| Compound | Symmetry | Case | Theory | Remark | Result |
|---|---|---|---|---|---|
| vapor-phase conversion of SiH2Cl2 and NH2 into SiHCl2 and NH3 by an abstraction mechanism | - | - | r2SCAN-D4//ωB97X-D3(BJ) | - | ΔH of reaction at 298 K -65.9 kJ mol⁻¹ |
| isolated Mo adatom on Co(0001) under 3% biaxial tensile strain | - | - | r2SCAN+rVV10 | not checked against measurements; functionals disagree on its spin | minimum activation energy for surface diffusion by hopping 0.276 eV |
| N on O's site in amorphous Ga-Zn oxide (Ga:Zn = 2:1) | - | at an O site originally bonded to Ga at 1.82 Å, Ga at 1.84 Å, Zn at 1.95 Å, Fermi level at the conduction band minimum, against ½N2 and ½O2 | HSE06 | a learned potential made the glass; not checked against measurements, and a related check on crystals missed; one site in one model | energy required to form the defect in charge state +1 6.10 eV; energy required to form the defect in charge state -1 3.55 eV |
| wurtzite ZnO with Hf on 2.08% of the cation sites and compensating vacancies on 2.08% of the cation sites | - | stress-free, one quasi-random Zn46HfO48 cell | r2SCAN+rVV10 | - | mean BEC of Zn perpendicular to c 2.08 e; mean Z*_∥(Zn), parallel to c 2.13 e; mean BEC of Hf perpendicular to c 3.89 e; mean Z*_∥(Hf), parallel to c 4.76 e; mean BEC of O perpendicular to c -2.08 e; mean Z*_∥(O), parallel to c -2.14 e |
| molybdenum (Mo) | No. 229 | S bound to a monovacancy, S at a site neighboring 13 Mo | r2SCAN | not checked against measurements | E_b of interstitial S to the vacancy (no ZPE, E_b > 0 for attraction) 5.64 eV; E_b of interstitial S to the vacancy (with ZPE, E_b > 0 for attraction) 5.70 eV |
| α-cristobalite SiO2(101) surface with 2.4 trimethylsiloxy and 2.4 OH groups per nm² | - | band of the O-H stretch of weakly hydrogen-bonded OH bonded to Si (one mode per cell), 1.6 nm² supercell | PBEsol | not checked against measurements; one of several forms of this termination | IR intensity per cell with the field normal to the surface 17 km/mol |
| non-crystalline In–Ga–Zn oxide with [In]:[Ga]:[Zn] = 4:1:1 | - | O atom (bonded to 2 In and 1 Zn; 2.73 Å from the defect) at an O vacancy holding one H (charge +1; as H on metal; the missing O was bonded to 3 In and 1 Zn; nearest metals In at 2.0 Å, In at 2.2 Å, Zn at 2.3 Å, In at 2.4 Å and Zn at 3.2 Å) | r2SCAN | not checked against measurements; a learned potential made the glass; without the cell's charged background, about 0.2 eV higher per unit of positive charge; with the core hole its sign may differ | initial-state ΔBE(O 1s) vs. the O mean in the defect-free film 0.12 eV; initial-state contribution to the O 1s binding energy shift, referenced to the same atom with no defect present 0.24 eV |
| Ni2YSi2 | No. 139 | r2SCAN-optimized geometry | r2SCAN with spin–orbit coupling | - | product of bulk resistivity and electron mean free path for current along a, with constant mean free path 11.7 ×10⁻¹⁶ Ω m²; (ρ₀λ)_c, constant mean free path 8.49 ×10⁻¹⁶ Ω m²; ρ×λ figure of merit (constant mean free path, from the isotropic average of the conductivity tensor) 10.4 ×10⁻¹⁶ Ω m² |
| adsorbate-free Al (111) facet | - | C atom (in C2H6Ga; bonded to 3 H and Ga; one of 2 alike) of reacted GaMe3 (split into C2H6Ga (on Al) and CH3 (on Al)), adsorbed at an areal density of 0.91/nm² | r2SCAN ΔSCF on r2SCAN+rVV10 geometries | its lab check passed, but had no case like this; other products may be lower | C 1s XPS peak position on a Fermi-referenced binding-energy scale calibrated with one measured line 283.40 eV |
| polar orthorhombic (Pca21) Hf0.5Zr0.5O2 with In on 12.5% of the cation sites and Nb on 12.5% of the cation sites | - | stress-free, one quasi-random Hf12Zr12In4Nb4O64 cell, uniform polarization reversal through the tetragonal structure | HSE06 on r2SCAN+rVV10 geometries | not checked against measurements | energy barrier to polarisation reversal, ΔE_b 43.5 meV per formula unit |
| WC | P-6m2 | Cu migration by the vacancy mechanism, on W's site, paired with a vacancy of W | optB86b-vdW on r2SCAN geometries | the same calculation in r2SCAN missed its lab check | E_a for diffusion at constant c_v 2.69 eV |
| anatase TiO2 supercell of 8 formula units with 4 In and 4 Ta substituting for Ti | - | lowest in energy of the arrangements tried, cell shape and volume relaxed | HSE06 on r2SCAN+rVV10 geometries | the same calculation in r2SCAN+rVV10 missed its lab check; these methods wrongly put other TiO2 phases below rutile | E_rel (rutile reference) -35.4 meV per formula unit |
| diamond cubic silicon | No. 227 | Pt_Si-As_Si, charge 0, spin 1/2, about Cs symmetry, nucleus: Pt with 3 Si at 2.31 to 2.33 Å and 1 As at 2.43 Å, part of the defect and with the most spin | DD-PBE0 on HSE06 geometries | transition-metal guests' couplings missed their lab check; much of the isotropic part may be the PAW potential's error; the orbital term is left out, and may be large | A_iso(¹⁹⁵Pt) -233 MHz |
| Co(tmeda)Cl2* + AlH2* → Co(tmeda)Cl* + AlH2Cl* on the Al/Co-terminated CoAl(110) surface | - | tmeda: tetramethylethylenediamine | r2SCAN+rVV10//rev-vdW-DF2 | the same calculation in rev-vdW-DF2 missed its lab check; the energy of spin polarization is rev-vdW-DF2's; may be too high, as its change with spin is borrowed; only an estimate, as no saddle converged; the slab's lower magnetic state isn't used; further bonds break past the saddle | barrier height from the separately adsorbed reactants 0.87 eV |
| single Nb atom on freestanding pristine monolayer PtSe2 in the 1T phase | - | - | rev-vdW-DF2 on r2SCAN+rVV10 geometries | the same calculation in r2SCAN+rVV10 missed its lab check; may not be converged | transition-state energy for penetration relative to the free atom -5.47 eV |
| elementary step cyclo[CH(SiH3)CHCHCHCH]* → cyclo[CH(SiH2)CHCHCHCH]* + H* on the Co/Si-terminated CoSi2(110) surface | - | - | RPBE//rev-vdW-DF2 | not checked against measurements | energy change of the surface reaction, each species adsorbed on its own -0.58 eV |
| amorphous In2O3 | - | O atom (bonded to 4 In at 2.08 to 2.39 Å), quenched, defect-free, sample ID 1 | r2SCAN | such values missed their lab check; a learned potential made the glass | ¹⁷O C_Q 2.00 MHz; asymmetry η_Q of the quadrupole coupling tensor 0.26 |
| the gas-phase dissociation Co(CO)(NO)(PH3)⁺ → Co(CO)(PH3)⁺ + NO | - | - | ωB97M-V//ωB97X-D3(BJ) | not checked against measurements; unsure, as CCSD(T) disagrees; spin-contaminated | dissociation energy (T = 0 K) 0.84 eV |
| corundum-type gallia | - | P_Ga defect, +2 charge state, 1 × 10²⁰ defects per cm³, excluding scattering by free carriers, isotropic average | PBEsol (partly with r2SCAN force constants) + T-matrix and Boltzmann transport | the same calculation in r2SCAN missed its lab check on dopants that give free carriers; the defect's scattering is probably a little low | drop in κ_lat at T = 300 K 8.0 %; extra thermal resistivity at T = 300 K 5.7 m K/kW |
| ZrGa | I41/amd | r2SCAN structure | r2SCAN with spin–orbit coupling + Boltzmann transport with a constant mean free path | the same calculation in r2SCAN missed its lab check; the mean Hall coefficient's sign depends on the scattering that is assumed; so anisotropic that a polycrystal's value can lie far from the mean | ordinary Hall coefficient R_0 at 295 K in a weak field parallel to a (negative for electron-like carriers) -0.180 ×10⁻¹⁰ m³/C; normal Hall coefficient at 295 K in a weak magnetic field parallel to c (negative for n-type conduction) 0.187 ×10⁻¹⁰ m³/C; direction-averaged initial slope dρ_H/dB of the ordinary Hall resistivity at 295 K (negative if electron-like) -0.057 ×10⁻¹⁰ m³/C |
| thermal ALD of Rh on Rh(111) from Rh(acac)(CO)2, then N2O | - | doses: 10 Pa for 2 s then 100 Pa for 10 s, with 5 s purges, acac: acetylacetonate | a mean-field microkinetic model on r2SCAN+rVV10//rev-vdW-DF2 (worse than guessing on published processes) | this model missed its lab check; the model has no sink for the precursor's carbon, so any that stays limits growth; the slab's lower magnetic state isn't used; no growth of Rh, with solid C favoured; that may be false, as this functional puts deposition too far uphill | net areal density of Rh atoms added per cycle at 100 °C 0.00 atoms/nm² |
| gaseous (CH2SiH3)2 | - | name: 1,4-disilabutane | ωB97M-V//ωB97X-D3(BJ) | - | weight of C-centered 2p orbitals in the vertical-ionization hole orbital 54 %; weight of Si-centered 3p orbitals in the vertical-ionization hole orbital 23 %; weight of H-centered 1s orbitals in the vertical-ionization hole orbital 19 %; √⟨r²⟩ of the orbital emptied upon vertical ionization 2.0 Å |
| GaF3(01-12) with one added GaF3 unit | - | reaction Ga* + F* + SiCl4(g) → GaCl* + SiFCl3(g) at the added Ga atom (originally bonded to 6 F), 2.01 nm² cell | r2SCAN+rVV10 | not checked against measurements | ΔE_uptake of the ligand -0.85 eV |
| wurtzite aluminum nitride | No. 186 | Cl_N defect, most stable geometry for each charge state | HSE06 | not checked against measurements | change in defect formation energy at -1.5% volumetric strain under hydrostatic deformation, charge state +2, Fermi level at the VBM 236 meV; change in defect formation energy at +1.5% volumetric strain under hydrostatic deformation, charge state +2, Fermi level at the VBM -231 meV; ΔE_form (-2% biaxial strain, (001) plane, q = +2, E_F at VBM) 170 meV; ΔE_form (+2% biaxial strain, (001) plane, q = +2, E_F at VBM) -157 meV; formation energy at -1% strain under [100] uniaxial stress relative to the unstrained crystal, charge state +2, energetically most favourable orientation, Fermi level at the valence band maximum 20 meV; formation energy at +1% strain under [100] uniaxial stress relative to the unstrained crystal, charge state +2, energetically most favourable orientation, Fermi level at the valence band maximum -25 meV |
| low-density amorphous InGaZnO4 (5.24 g/cm³) | - | O atom (bonded to 3 In; 3.44 Å from the defect) at interstitial H (charge -1; as a hydroxyl; nearest metals Ga at 2.5 Å, In at 2.6 Å, In at 2.8 Å, In at 2.8 Å and In at 3.1 Å) | r2SCAN | such values missed their lab check; a learned potential made the glass; metals trap two of the electrons, and in HSE06 such forms are almost never as stable as charge +1 | ¹⁷O C_Q 5.30 MHz; asymmetry η_Q of the quadrupole coupling tensor 0.37 |
| isolated neutral Fe–Pd atom pair | - | lowest state identified, atoms colliding head-on, vs. initial relative kinetic energy | scalar-relativistic r2SCAN | not checked against measurements | minimum internuclear distance at a collision energy of 1 eV 1.711 Å; minimum internuclear distance at a collision energy of 3 eV 1.637 Å; minimum internuclear distance at a collision energy of 10 eV 1.481 Å; minimum internuclear distance at a collision energy of 30 eV 1.280 Å; minimum internuclear distance at a collision energy of 100 eV 1.029 Å; minimum internuclear distance at a collision energy of 300 eV 0.810 Å |
| tetragonal Hf0.5Zr0.5O2 (P42/nmc) | - | in-plane lattice fixed to the polar phase's (001) plane at -1% biaxial strain, most stable orientation of this phase, one Hf16Zr16O64 special quasirandom structure | LDA | not checked against measurements | calculated E_g 4.18 eV |
| bare (110) face of tungsten | - | bis(cyclopentadienyl)dimethylhafnium adsorbed on a full inhibitor layer of acetic acid (bound by AcOH → C2H3O2* + ½ H2; 7.4 per nm²), 1.48 nm² surface unit cell | r2SCAN+rVV10 | not checked against measurements | molecular E_ads, negative for exothermic adsorption -0.50 eV |
| AlCl3 on amorphous Al2O3 bearing 7.2 nm⁻² F | - | molecular adsorption, coverage 0.90 nm⁻² | rev-vdW-DF2//r2SCAN+rVV10 | not checked against measurements; one small patch, and a learned potential made the glass; counts from the monomer, though the vapour can be largely dimers; the surface is metastable, as it has a lower form; a bond of the surface opens | adsorption energy, defined as E(adsorbate/surface) − E(surface) − E(free adsorbate) -1.74 eV |
| gaseous Co(O)H | - | name: hydridooxocobalt | ωB97M-V without VV10//ωB97X-D3(BJ) | not checked against measurements | static isotropic electronic polarizability α_iso 5.06 Å^3 |
| AlH(acac)/Ni(111) adsorption system | - | acac: acetylacetonate | rev-vdW-DF2 | - | net Bader charge of the adsorbate 0.81 e; ΔΦ upon adsorption (1 adsorbate per 0.85 nm²) -1.49 eV; highest harmonic vibrational frequency of the adsorbate 3119 cm⁻¹ |
| amorphous gallium zinc oxide with an atomic Ga:Zn ratio of 1:1 | - | O atom (bonded to 1 Ga and 2 Zn; 3.81 Å from the defect) at interstitial H (charge -1; as a hydroxyl; nearest metals Ga at 2.5 Å, Ga at 2.5 Å, Zn at 2.5 Å, Zn at 2.6 Å and Zn at 2.8 Å) | LAK on r2SCAN geometries | such values missed their lab check; a learned potential made the glass; metals trap two of the electrons, and in HSE06 such forms are almost never as stable as charge +1; the sign means little, as η is near 1 | ¹⁷O C_Q -4.30 MHz |